Cs<sub>4</sub>P<sub>2</sub>Se<sub>9</sub> in #15 was studied in r2SCAN+rVV10, where its electron effective mass m<sub>e</sub>* along the b direction equals 1.3 m0, its electron effective mass at 11° from [10−1] equals 2.5 m0 and its electron effective mass at 25° from [101] equals 4.6 m0.
the manganese scandium oxide MnSc<sub>3</sub>O<sub>7</sub> in #4 was studied in r2SCAN+U, where its electron effective mass m<sub>e</sub>* along the b direction equals 16 m0, its electron effective mass at 15° from the normal to the bc plane equals 19 m0 and its electron effective mass at 15° from the c axis equals 40 m0.
Within r2SCAN+rVV10, Cs4HSeBr in I4mm is found to have an electron effective mass in the ab plane of 0.37 m0 and a m<sub>e</sub>*[001] of 0.67 m0.
NdSI in R-3m was studied in r2SCAN+rVV10, where its electron effective mass in the ab plane equals 0.93 m0 and its m<sub>e</sub>*[001] equals 11 m0.
Within r2SCAN, KAuCO<sub>3</sub> in #73 is found to have a m<sub>e</sub>*[001] of 1.1 m0, an electron effective mass m<sub>e</sub>* along the b direction of 2.2 m0 and a m<sub>e</sub>* along a of 4.9 m0.
Within r2SCAN, SrVAsO<sub>6</sub> in #163 is found to have an electron effective mass in the ab plane of 0.95 m0.
Within r2SCAN+rVV10, riotintoite (Al(SO<sub>4</sub>)(OH)·3H<sub>2</sub>O) is found to have an electron effective mass m* along a direction tilted 26° from the reciprocal axis b* of 0.54 m0 and an electron mass transverse to that direction of 0.52 m0.
the rubidium manganese oxide Rb<sub>2</sub>Mn<sub>3</sub>O<sub>4</sub> in #15 was studied in r2SCAN+U, where its electron effective mass at 16° from [10−1] equals 0.40 m0, its electron effective mass m<sub>e</sub>* along the b direction equals 0.42 m0 and its electron effective mass at 33° from [101] equals 0.43 m0.
Within r2SCAN, RbNaRe2O8 in C2/m is found to have a conduction-band effective mass along the [10−1] axis of 4.4 m0, an electron effective mass at 20° from [101] of 5.4 m0 and an electron effective mass m<sub>e</sub>* along the b direction of 6.9 m0.
the tantalum sulfide TaS<sub>3</sub> in #11 was studied in r2SCAN+rVV10, where its electron effective mass m<sub>e</sub>* along the b direction equals 0.44 m0, its electron effective mass at 7° from the normal to the bc plane equals 0.76 m0 and its electron effective mass at 7° from the c axis equals 1.9 m0.
Within r2SCAN, BaCdB2O5 in C2 is found to have an electron effective mass at 17° from [101] of 0.50 m0, an electron effective mass m<sub>e</sub>* along the b direction of 0.59 m0 and an electron effective mass at 11° from [10−1] of 0.62 m0.
Within r2SCAN, O2 Pb1 Pt1 in Imma, #74 is found to have a m<sub>e</sub>* along a of 0.56 m0, a m<sub>e</sub>*[001] of 0.71 m0 and an electron effective mass m<sub>e</sub>* along the b direction of 1.8 m0.
YCrBr6 in C2 was studied in r2SCAN+U+rVV10, where its electron effective mass at 7° from [101] equals 1.4 m0, its electron effective mass m<sub>e</sub>* along the b direction equals 4.7 m0 and its electron effective mass at 6° from [10−1] equals 20 m0.
the rubidium lithium zirconium bromide RbLiZrBr<sub>6</sub> in #163 was studied in r2SCAN+rVV10, where its electron effective mass in the ab plane equals 9.5 m0 and its m<sub>e</sub>*[001] equals 10 m0.
Within r2SCAN+rVV10, the sodium lithium plutonium iodide Na<sub>2</sub>LiPuI<sub>6</sub> in #146 is found to have an electron effective mass in the ab plane of 31 m0 and a m<sub>e</sub>*[001] of 16 m0.
Within r2SCAN+rVV10, the cesium silver titanium selenide Cs<sub>2</sub>Ag<sub>2</sub>TiSe<sub>4</sub> in #21 is found to have a m<sub>e</sub>* along a of 0.72 m0, an electron effective mass m<sub>e</sub>* along the b direction of 0.94 m0 and a m<sub>e</sub>*[001] of 1.1 m0.
the europium scandium niobium oxide Eu<sub>2</sub>ScNbO<sub>7</sub> in #74 was studied in r2SCAN, where its m<sub>e</sub>* along a equals 17 m0 and its electron effective mass m<sub>e</sub>* along the b direction equals 17 m0.
(NH<sub>4</sub>)<sub>2</sub>TiF<sub>6</sub> in #164 was studied in r2SCAN+rVV10, where its electron effective mass in the ab plane equals 36 m0 and its m<sub>e</sub>*[001] equals 32 m0.
SrFe2(SO3)4 in P2/m was studied in r2SCAN+U, where its electron effective mass at 16° from [101] equals 45 m0.
the radium lead selenide RaPb<sub>4</sub>Se<sub>5</sub> in #71 was studied in r2SCAN+rVV10, where its m<sub>e</sub>* along a equals 0.23 m0, its electron effective mass m<sub>e</sub>* along the b direction equals 0.37 m0 and its m<sub>e</sub>*[001] equals 1.9 m0.
C<sub>16</sub>H<sub>16</sub>NO<sub>2</sub>Ru in #2 was studied in r2SCAN+rVV10, where its electron effective mass in a direction tilted 3 degrees from the a axis equals 9.8 m0.
CsRhTeO<sub>6</sub> in #149 was studied in r2SCAN, where its electron effective mass in the ab plane equals 17 m0 and its m<sub>e</sub>*[001] equals 11 m0.
Na<sub>2</sub>MgSiO<sub>4</sub> in #33 was studied in r2SCAN, where its m<sub>e</sub>* along a equals 0.46 m0, its m<sub>e</sub>*[001] equals 0.47 m0 and its electron effective mass m<sub>e</sub>* along the b direction equals 0.47 m0.
the lanthanum cobalt manganese oxide La<sub>4</sub>Co<sub>3</sub>MnO<sub>12</sub> in #2 was studied in r2SCAN+U, where its electron effective mass at 4° from the c axis equals 1.1 m0, its electron effective mass m<sub>e</sub>* along the b direction equals 1.5 m0 and its electron effective mass at 4° from the normal to the bc plane equals 5.1 m0.